| compound | symmetry | case | method | remark | result |
|---|---|---|---|---|---|
| cubic Ti3Si | Pm-3n | using the V3Si cell parameters | DFT (PBEsol) | - | density of states within about 0.2 eV of the Fermi level 1.161 states/eV per atom |
| Y2RhGe | Amm2 | - | HSE06 hybrid DFT | - | density of states within about 0.2 eV of the Fermi level 0.560 states/eV per atom; mean Fermi velocity 4.011 10⁵ m/s; shear modulus (Hill average) 29.96 GPa; Young's modulus (Hill average) 80.85 GPa; Poisson's ratio (Hill average) 0.349; longitudinal speed of sound in a polycrystal 4.418 km/s |
| tetragonal FeSi2 | - | -2.4% isotropic strain within the (001) plane | r2SCAN meta-GGA | - | density of states within about 0.2 eV of the Fermi level 0.348 states/eV per atom; mean Fermi velocity 2.851 10⁵ m/s; energy relative to the unstrained cell 19.26 meV/atom; mean in-plane stress, positive in tension -11.04 GPa |
| cubic MoMn2Al | Fm-3m | -4.5% isotropic strain within the (001) plane | HSE06 hybrid DFT | doubtful | density of states within about 0.2 eV of the Fermi level 0.323 states/eV per atom; spin polarisation near the Fermi level -19.24 %; largest spin moment on one atom 3.776 μB |